First-principles data

compound	system	theory	remark	¹⁷O quadrupole coupling C_Q (eQV_zz/h) [MHz]
amorphous Ga-Zn oxide (Ga:Zn = 2:1)	O atom (bonded to 2 Ga and 1 Zn; 2.20 Å from the defect) at interstitial H (charge -1; as a hydroxyl; nearest metals Ga at 2.5 Å, Ga at 2.5 Å, Ga at 2.6 Å, Ga at 3.0 Å and Ga at 3.1 Å)	LAK on r2SCAN geometries	such values missed their lab check; a learned potential made the glass; metals trap two of the electrons; includes a lasting rearrangement of the glass	5.29